Calculated properties

[r2SCAN+U] monoclinic Fe19Ga9O40 (C2): density = 5.29 g/cm³
[diffusion Monte Carlo on cohesion (with LDA's fixed nodes, against r2SCAN)] monoclinic Y2Zr4O11 (C2/m): ΔE_coh (DMC − DFT) = 0.13 eV per atom
[r²SCAN] La6NbNi (Pmma) (remark: the magnetic order is undecided): highest magnetic moment on any atom = 0.12 Bohr magnetons, μ_0M_s = 0.03 T, absolute value of the spin polarization at EF = 6 %
[r2SCAN+rVV10] monoclinic PtGa2SiS6 (C2/c): density = 4.16 g/cm³, E_compound − E_competing phases = 60 meV per atom, atomization energy per atom = 4.22 eV per atom
[r²SCAN] orthorhombic Sc2Ir2B (Pmc2_1): formation energy from the elements = -0.94 eV per atom
[r2SCAN+rVV10] triclinic ScS2 (P-1): magnetization M = 0.00 μ_B/atom
[r²SCAN] tetragonal ScZrTaN4 (P4_122), spin-unpolarized: density = 6.83 g/cm³, atomization energy per atom = 6.90 eV per atom
[r²SCAN] trigonal ZnBeMo2N4 (P3m1): bulk modulus K = 274 GPa
[r2SCAN+rVV10] monoclinic Sn3MoO6 (P2_1/c): formation energy from the elements = -1.79 eV per atom
[HSE06] trigonal Zn2NiO3 (P-3m1): mean atomic volume = 9.6 Å3/atom
[r²SCAN] hexagonal Cr4ZnGaC2 (P6_3/mmc): bulk modulus K = 135 GPa
[r²SCAN] orthorhombic Mg2BeO3 (Cmc2_1): formation energy from the elements = -2.90 eV per atom
[r²SCAN] trigonal Fe3Ga5O12 (P-3m1): magnetization M = 0.00 μ_B/atom
[a photovoltaic cell's simulation (drift-diffusion, with HSE06's gap and AMSET on r2SCAN's bands)] tetragonal ZnAl2SnAs4 (I-42m), light: sun, lifetime: 1, gap: HSE06, bands: semilocal: power conversion efficiency (PCE) under sunlight = 18.4 %, PV cell open circuit voltage under solar irradiation = 0.86 V, short-circuit current per unit incident power under solar illumination = 268 mA/W, fill factor under solar illumination = 80 %
[r²SCAN] tetragonal Hf13Pd5Ag2 (P4/mmm) (remark: the magnetic order is undecided): magnetization M = 0.05 μ_B/atom
[r2SCAN+rVV10] kotulskite (PdTe) (P6_3/mmc): calculated band gap Eg = 0.00 eV [experimental value: band gap 0 eV (NiAs type, a metal, no gap)]
[r2SCAN+rVV10] hexagonal Fe3As2 (P-6m2): density = 7.50 g/cm³, atomization energy per atom = 4.19 eV per atom, DOS(EF) = 0.494 per eV per atom
[r²SCAN] ZrWO2N2 (P21): density = 8.47 g/cm³, E_compound − E_competing phases = 202 meV per atom, atomization energy per atom = 6.72 eV per atom
[r²SCAN] cubic Sc2FePt (Fm-3m): mean atomic volume = 16.8 Å3/atom
[r2SCAN+rVV10] hexagonal Te2Se2O3 (P-62c): magnetization M = 0.00 μ_B/atom
[r2SCAN+rVV10] orthorhombic LaMnAsTe (Pmmn): formation energy from the elements = -1.27 eV per atom
[r²SCAN] δ-AuSn (P63/mmc): magnetization M = 0.00 μ_B/atom
[r²SCAN] BeTiN2 (P3m1): bulk modulus K = 238 GPa
[r²SCAN] monoclinic Ag2HfIrO5 (C2/m) (remark: the magnetic order is undecided): magnetization M = 0.00 μ_B/atom